DFT results

formula	space group	theory	remark	result	lab value
VCo2Cu	Fm-3m, cubic	r2SCAN	-	density of states at the Fermi level 0.57 per eV per atom	-
Zn8Si	I4/mmm, tetragonal	r2SCAN	elastically unstable	density 7.03 g/cm^3	-
β-CrPO4	Cmcm, orthorhombic	r²SCAN+U	-	largest spin magnetic moment in an atom-centered sphere 2.41 μ_B; energy difference E_non-AM − E_AM between the most stable non-altermagnetic and altermagnetic orders -0.2 meV per magnetic atom	ordered moment = 2.5 μB (β, CrVO4 type, for Cr, neutron diffraction)
SrPtZn2Ge	Imm2, orthorhombic	r2SCAN	-	density of states at the Fermi level 0.48 per eV per atom	-
C7H5O2Cl	P21, monoclinic	r²SCAN+rVV10	-	formation energy per atom -0.28 eV/atom	-
Cs3Ho2TmSe6	C2/m, monoclinic	r²SCAN+rVV10	-	energy separation ΔE to the next valence band 0.00 eV	-
CaCoIr	Imma	r2SCAN	-	abs(m_spin) on Co (SOC) 1.79 μ_B	-
Sr3Ga3Ge2NbO14	P321, trigonal	GW (G0W0@r²SCAN)	-	calculated minimum direct band gap 5.92 eV; Z_VBM 0.76; spectral weight of the quasiparticle peak at the CBM 0.81; calculated energy gap including spin-orbit interaction 5.88 eV; calculated smallest same-k valence-to-conduction gap with SOC 5.92 eV	-
Cu2MgCr4S8	R-3m, rhombohedral	r2SCAN	-	average QTAIM charge of Cu 0.49 e; average QTAIM charge of Mg 1.70 e; average QTAIM charge of Cr 1.41 e; average QTAIM charge of S -1.04 e	-
Sr4ZnSn8	Pmm2, orthorhombic	r2SCAN	-	density of states at the Fermi level 0.42 per eV per atom	-
Ir2Cu2Zn3	P-1, triclinic	r2SCAN	-	plasma energy 4.44 eV; rms band velocity at the Fermi level 4.71 ×10⁵ m/s; ρλ 13.2 ×10⁻¹⁶ Ω m²; min. plasma freq. 3.79 eV; largest principal plasma frequency 4.92 eV; best-axis ρλ 11.9 ×10⁻¹⁶ Ω m²	-
Ce4C2Br5	Immm, orthorhombic	r²SCAN+rVV10	-	plasma energy 1.45 eV; rms band velocity at the Fermi level 3.34 ×10⁵ m/s; ρλ 82.3 ×10⁻¹⁶ Ω m²; min. plasma freq. 0.21 eV; largest principal plasma frequency 2.36 eV; best-axis ρλ 32.0 ×10⁻¹⁶ Ω m²	-
Ta3Fe2	P4/mmm, tetragonal	r2SCAN	-	density of states at the Fermi level 0.63 per eV per atom	-
LaMg5Rh2	Immm, orthorhombic	r2SCAN	-	second-order elastic constant C44 15.9 GPa; second-order elastic constant C55 23.1 GPa; second-order elastic constant C66 45.1 GPa	-
Ag3Au12Zn	P4/mmm, tetragonal	r2SCAN	-	unscreened free-electron (Drude) plasma energy 7.56 eV; minimum unscreened plasma energy over polarizations 7.45 eV; Q_LSP (−ε′/ε″) at 633 nm 4.8; solar absorptivity of the opaque material 19 %; luminous transmittance of a 10 nm thick film 60 %; width of the hyperbolic frequency range 0.00 eV	-
ScZrZn6	P-6m2, hexagonal	r2SCAN	-	ε_2^inter(0.5 eV) 90; ε_2^inter(0.75 eV) 62; ε_2^inter(1 eV) 52; ε_2^inter(1.25 eV) 28; ε_2^inter(1.5 eV) 23; ε_2^inter(2 eV) 16	-
CaScAl4	F-43m, cubic	r2SCAN	-	formation energy per atom -0.40 eV/atom	-
CsLiPuTe3	Cmcm, orthorhombic	r²SCAN+rVV10	-	volume 35.9 Å³/atom	-
Ca3Ga2Ge2	Immm, orthorhombic	r2SCAN	-	V_zz at the Ga nucleus -3.04 ×10²¹ V/m²; quadrupole asymmetry parameter for gallium 0.50; Ga NQCC (absolute value) 12.6 MHz; position of the highest-frequency peak in the gallium NQR spectrum 6.53 MHz; V_zz at the Ge nucleus -3.96 ×10²¹ V/m²; quadrupole asymmetry parameter for germanium 0.49	-
Ca2MnTaO6	P-1, triclinic	r²SCAN+U shifted to the HSE06 gap	-	589 nm refractive index along an indicatrix axis inclined at 43° to a 2.06; refractive index at 589 nm for light polarized at 44° to b 2.16; n (λ = 589 nm, E at 16° to c) 2.18	-
Ca2ScNi7P3	I-4m2	r2SCAN	-	plasma energy 2.66 eV; rms band velocity at the Fermi level 2.74 ×10⁵ m/s; ρλ 20.4 ×10⁻¹⁶ Ω m²; min. plasma freq. 1.10 eV; largest principal plasma frequency 3.17 eV; best-axis ρλ 14.6 ×10⁻¹⁶ Ω m²	-
MgHgO2	R-3m	r2SCAN	-	V_zz at the Mg nucleus 0.96 ×10²¹ V/m²; quadrupole asymmetry parameter for magnesium 0.00; Mg NQCC (absolute value) 4.62 MHz; position of the highest-frequency peak in the magnesium NQR spectrum 1.39 MHz; V_zz at the O nucleus 13.6 ×10²¹ V/m²; quadrupole asymmetry parameter for oxygen 0.00	-
Ni2AuAl	Pmmn, orthorhombic	r2SCAN	-	formation energy per atom -0.31 eV/atom	-
C7H15B10CoS2	P-1, triclinic	r²SCAN+rVV10	-	electron effective mass along [11−1] 34 mₑ	-